Calculated properties

| Formula | Symmetry | Method | Specific surface energy [J/m²] |
|---|---|---|---|
| Bi2O3 (010) | Pbcn | r2SCAN | 0.3 |